We ran r2SCAN on SrCa2LaCo in P4/mmm and found that its number of electrons outside the atoms per formula unit is 0.24. When Sr5PdAu2 in I4/mcm is calculated with r2SCAN, the number of electrons outside the atoms per formula unit is 0.12. We ran r2SCAN on Sc9Mg5Ni4 in P4/mmm and found that its number of electrons outside the atoms per formula unit is 0.31. When YMg3Cu in Cmmm is calculated with r2SCAN, the number of electrons outside the atoms per formula unit is 0.20. We ran r2SCAN on Hf3Au4 in I4/mmm and found that its number of electrons outside the atoms per formula unit is 0.09. When Ti5Ru3 in P4/mmm is calculated with r2SCAN, the number of electrons outside the atoms per formula unit is 0.16. We ran r2SCAN on Sc2ZrN2 in R-3m and found that its number of electrons outside the atoms per formula unit is 0.18. When Ba6Ga2Bi in Immm is calculated with r2SCAN, the number of electrons outside the atoms per formula unit is 0.23.